{"compound": "cubic V₃Sb(110)/orthorhombic Sb₂Se₃(100)", "method": "r²SCAN+rVV10 with HSE06 band edges", "remark": "this method failed a lab check: a barrier's change between two metals on one substrate", "electron barrier [eV]": 0.69, "hole barrier [eV]": 0.65}
{"compound": "Ni5Ga3 on diamond(001)", "method": "r²SCAN with HSE06 band edges", "remark": "this method failed its lab check", "electron barrier [eV]": 4.41, "hole barrier [eV]": 0.89}
{"compound": "cubic HfN(100)/chalcopyrite CuBS₂(101)", "method": "r²SCAN+rVV10 with HSE06 band edges", "remark": "this method failed a lab check: a barrier's change between two metals on one substrate", "electron barrier [eV]": 1.29, "hole barrier [eV]": 1.45}
{"compound": "Ir(110) contact to 1L-GaSe", "method": "r²SCAN+rVV10 with HSE06 band edges", "remark": "this method failed a lab check: a barrier's change between two contacts, against spectra", "electron barrier [eV]": 0.988, "hole barrier [eV]": 2.00}
{"compound": "Ti₂Ga₃ on an AlSb(001) substrate", "method": "r²SCAN with HSE06 band edges", "remark": "this method failed its lab check", "electron barrier [eV]": 1.03, "hole barrier [eV]": 0.54}
{"compound": "hexagonal C(0001)/cubic CuCl(110)", "method": "r²SCAN+rVV10 with HSE06 band edges", "remark": "this method failed a lab check: a barrier's change between two metals on one substrate", "electron barrier [eV]": 0.97, "hole barrier [eV]": 1.39}
{"compound": "erbium impurity on the Ti site at the C49 TiSi₂(010)/Si₀.₅Ge₀.₅(001) interface", "system": "sheet concentration of 1.62×10¹⁴ atoms/cm²", "method": "r²SCAN", "remark": "an idealized interface; this method failed its lab check", "electron barrier [eV]": 0.32, "hole barrier [eV]": 0.27}
{"compound": "LiGaO₂(010) (β-NaFeO2 structure)/Ru(0001) interface", "method": "r²SCAN+rVV10 with HSE06 band edges", "electron barrier [eV]": 1.65}